Ga$_{2}$InZr$_{2}$ [P4/mbm], lead incorporated on the gallium sublattice (Pb$_\text{Ga}$), sublattice concentration 1/12; r²SCAN+SOC (remark: doubtful: it includes the strain energy of another functional's geometry); energy of substitution 1.90 eV
Cd2SSe [R3m]; r²SCAN; a 4.244 Å; c-axis length 83.29 Å